| Formula | System | Functional | Remark | E_a from the adsorbed reactant [eV] |
|---|---|---|---|---|
| formation of Ru(Me-amd)* and O* from RuO(Me-amd)* on the (0001) surface of ruthenium | Me-amd: N,N'-dimethylacetamidinate | rev-vdW-DF2 | this method missed its lab check | 0.54 |
| reaction Mo((CH3)3CN)2(N(CH3)2)2* → Mo(CH3C(CH2)(CH3)N)((CH3)3CN)(N(CH3)2)2* + H* on Mo(110) precovered with 1.1 (CH3)3CN per nm² | 1.75 nm² of surface per periodic cell | rev-vdW-DF2 | this method missed its lab check on clean surfaces' barriers; an adsorbed state may be short-lived | 0.82 |